DFT (r2SCAN) gives orthorhombic intermetallic CeNi₂Cu₂Al (Cmmm, no. 65) (remark: the magnetic order is undecided) a largest site-resolved magnetic moment of 0.69 μ_B, a spontaneous magnetization of 0.00 T, an absolute spin polarisation at the Fermi level of 0.00 % and an energy advantage of parallel spin alignment over the best alternative arrangement of -4 meV per magnetic atom.